Calculated properties

Within transition-state theory with Eckart tunneling on ωB97M-V//ωB97X-D3(BJ), the gas-phase oxidative addition NbCp(CO)3 + CH3CH2I → Nb(C2H5)CpI(CO)3 (remark: this method missed its lab check on rates; may be far slower at low pressure; backside and radical paths weren't searched) is found to have a log10 of the rate constant in cm³ molecule⁻¹ s⁻¹ (100 °C, high-pressure limit) of -20.2, a log10 of the rate constant in cm³ molecule⁻¹ s⁻¹ (200 °C, high-pressure limit) of -19.2, a log10 of the rate constant in cm³ molecule⁻¹ s⁻¹ (300 °C, high-pressure limit) of -18.6 and a log10 of the rate constant in cm³ molecule⁻¹ s⁻¹ (400 °C, high-pressure limit) of -18.1.

the gas-phase ligand exchange GeH2(CH3)2 + Al(CH3)3 → GeH(CH3)3 + AlH(CH3)2 was studied in transition-state theory with Eckart tunneling on CCSD(T)//ωB97X-D3(BJ) (remark: not checked against measurements; its basis overbinds saddles with such heavy atoms, so the barrier is probably too low), where its log10 of the rate constant in cm³ molecule⁻¹ s⁻¹ (100 °C, high-pressure limit) equals -29.1, its log10 of the rate constant in cm³ molecule⁻¹ s⁻¹ (200 °C, high-pressure limit) equals -26.1, its log10 of the rate constant in cm³ molecule⁻¹ s⁻¹ (300 °C, high-pressure limit) equals -24.2 and its log10 of the rate constant in cm³ molecule⁻¹ s⁻¹ (400 °C, high-pressure limit) equals -22.8.

the gas-phase abstraction reaction of H atoms with Ta(CH3O)5 to give Ta(CH3O)4(HCHO) and H2 was studied in transition-state theory with Eckart tunneling on PBE0-D3(BJ)//ωB97X-D3(BJ) (remark: not checked against measurements), where its log10 of the rate constant in cm³ molecule⁻¹ s⁻¹ (100 °C, high-pressure limit) equals -12.2, its log10 of the rate constant in cm³ molecule⁻¹ s⁻¹ (200 °C, high-pressure limit) equals -12.0, its log10 of the rate constant in cm³ molecule⁻¹ s⁻¹ (300 °C, high-pressure limit) equals -11.8 and its log10 of the rate constant in cm³ molecule⁻¹ s⁻¹ (400 °C, high-pressure limit) equals -11.6.

Within transition-state theory with Eckart tunneling on PBE0-D3(BJ)//ωB97X-D3(BJ), the gas-phase addition reaction between MoO2(acac)2 and HCHO that gives Mo(HCOO)(acac)2(OH) (acac: acetylacetonate) (remark: not checked against measurements; needs a change of spin, so may be far slower; may be far slower at low pressure; a path in another spin may be far faster) is found to have a log10 of the rate constant in cm³ molecule⁻¹ s⁻¹ (100 °C, triplet path, high-pressure limit) of -43.5, a log10 of the rate constant in cm³ molecule⁻¹ s⁻¹ (200 °C, triplet path, high-pressure limit) of -37.2, a log10 of the rate constant in cm³ molecule⁻¹ s⁻¹ (300 °C, triplet path, high-pressure limit) of -33.1 and a log10 of the rate constant in cm³ molecule⁻¹ s⁻¹ (400 °C, triplet path, high-pressure limit) of -30.1.

the gas-phase formation of Ga(CH3)Cl2 and CH4 from Ga(CH3)2Cl and HCl by protonolysis was studied in transition-state theory with Eckart tunneling on r2SCAN-D4//ωB97X-D3(BJ) (remark: the same calculation in ωB97M-V missed its lab check on rates), where its log10 of the rate constant in cm³ molecule⁻¹ s⁻¹ (100 °C, high-pressure limit) equals -15.8, its log10 of the rate constant in cm³ molecule⁻¹ s⁻¹ (200 °C, high-pressure limit) equals -15.2, its log10 of the rate constant in cm³ molecule⁻¹ s⁻¹ (300 °C, high-pressure limit) equals -14.8 and its log10 of the rate constant in cm³ molecule⁻¹ s⁻¹ (400 °C, high-pressure limit) equals -14.5.

the gas-phase formation of ReHCl4 and BH2Cl from ReCl5 and BH3 via ligand exchange was studied in transition-state theory with Eckart tunneling on PBE0-D3(BJ)//ωB97X-D3(BJ) (ωB97X-V for some structures) (remark: not checked against measurements; overstated, as the saddle lies below the reactants; strong spin-orbit coupling is left out), where its log10 of the rate constant in cm³ molecule⁻¹ s⁻¹ (100 °C, high-pressure limit) equals -10.9, its log10 of the rate constant in cm³ molecule⁻¹ s⁻¹ (200 °C, high-pressure limit) equals -11.1, its log10 of the rate constant in cm³ molecule⁻¹ s⁻¹ (300 °C, high-pressure limit) equals -11.2 and its log10 of the rate constant in cm³ molecule⁻¹ s⁻¹ (400 °C, high-pressure limit) equals -11.3.

Within transition-state theory with Eckart tunneling on ωB97M-V//ωB97X-D3(BJ), the gas-phase ligand exchange Sc(Me-amd)3 + BH3 → ScH(Me-amd)2 + BH2N(C(CH3)(NCH3))(CH3) (Me-amd: N,N'-dimethylacetamidinate) (remark: not checked against measurements; a lower saddle may exist; overstated, as the saddle lies below the reactants; the pair may be trapped as a complex) is found to have a log10 of the rate constant in cm³ molecule⁻¹ s⁻¹ (100 °C, high-pressure limit) of -14.3, a log10 of the rate constant in cm³ molecule⁻¹ s⁻¹ (200 °C, high-pressure limit) of -14.0, a log10 of the rate constant in cm³ molecule⁻¹ s⁻¹ (300 °C, high-pressure limit) of -13.9 and a log10 of the rate constant in cm³ molecule⁻¹ s⁻¹ (400 °C, high-pressure limit) of -13.8.

Within transition-state theory with Eckart tunneling on CCSD(T)//ωB97X-D3(BJ), the gas-phase formation of SnH2(CH3)2 and BH2CH3 from SnH(CH3)3 and BH3 via ligand exchange (remark: not checked against measurements; its basis overbinds saddles with such heavy atoms, so the barrier is probably too low) is found to have a log10 of the rate constant in cm³ molecule⁻¹ s⁻¹ (100 °C, high-pressure limit) of -17.6, a log10 of the rate constant in cm³ molecule⁻¹ s⁻¹ (200 °C, high-pressure limit) of -16.6, a log10 of the rate constant in cm³ molecule⁻¹ s⁻¹ (300 °C, high-pressure limit) of -16.0 and a log10 of the rate constant in cm³ molecule⁻¹ s⁻¹ (400 °C, high-pressure limit) of -15.5.

Within transition-state theory with Eckart tunneling on PBE0-D3(BJ)//ωB97X-D3(BJ), the gas-phase protolysis Pt(CH3)(cod)F + HF → Pt(cod)F2 + CH4 (cod: 1,5-cyclooctadiene) (remark: the same calculation in ωB97M-V missed its lab check on rates) is found to have a log10 of the rate constant in cm³ molecule⁻¹ s⁻¹ (100 °C, high-pressure limit) of -30.0, a log10 of the rate constant in cm³ molecule⁻¹ s⁻¹ (200 °C, high-pressure limit) of -26.6, a log10 of the rate constant in cm³ molecule⁻¹ s⁻¹ (300 °C, high-pressure limit) of -24.3 and a log10 of the rate constant in cm³ molecule⁻¹ s⁻¹ (400 °C, high-pressure limit) of -22.7.

the vapor-phase conversion of CoCl2 into Co(SiH2Cl)Cl3 via SiH2Cl2 oxidative addition was studied in transition-state theory with Eckart tunneling on PBE0-D3(BJ)//ωB97X-D3(BJ) (remark: the same calculation in ωB97M-V missed its lab check on rates; needs a change of spin, so may be far slower; may be far slower at low pressure; a path in another spin may be far faster), where its log10 of the rate constant in cm³ molecule⁻¹ s⁻¹ (100 °C, sextet path, high-pressure limit) equals -62.7, its log10 of the rate constant in cm³ molecule⁻¹ s⁻¹ (200 °C, sextet path, high-pressure limit) equals -52.2, its log10 of the rate constant in cm³ molecule⁻¹ s⁻¹ (300 °C, sextet path, high-pressure limit) equals -45.3 and its log10 of the rate constant in cm³ molecule⁻¹ s⁻¹ (400 °C, sextet path, high-pressure limit) equals -40.5.

the gas-phase abstraction MoH2(EtCp)2 + CH3 → MoH(EtCp)2 + CH4 was studied in transition-state theory with Eckart tunneling on PBE0-D3(BJ)//ωB97X-D3(BJ) (remark: not checked against measurements), where its log10 of the rate constant in cm³ molecule⁻¹ s⁻¹ (100 °C, high-pressure limit) equals -13.0, its log10 of the rate constant in cm³ molecule⁻¹ s⁻¹ (200 °C, high-pressure limit) equals -13.0, its log10 of the rate constant in cm³ molecule⁻¹ s⁻¹ (300 °C, high-pressure limit) equals -12.9 and its log10 of the rate constant in cm³ molecule⁻¹ s⁻¹ (400 °C, high-pressure limit) equals -12.9.

Within transition-state theory with Eckart tunneling on ωB97M-V//ωB97X-D3(BJ), the gas-phase formation of Si(NH2)4 and CH3OH from Si(NH2)3(OCH3) and NH3 by protonolysis (remark: this method missed its lab check on rates) is found to have a log10 of the rate constant in cm³ molecule⁻¹ s⁻¹ (100 °C, high-pressure limit) of -30.6, a log10 of the rate constant in cm³ molecule⁻¹ s⁻¹ (200 °C, high-pressure limit) of -27.2, a log10 of the rate constant in cm³ molecule⁻¹ s⁻¹ (300 °C, high-pressure limit) of -25.0 and a log10 of the rate constant in cm³ molecule⁻¹ s⁻¹ (400 °C, high-pressure limit) of -23.3.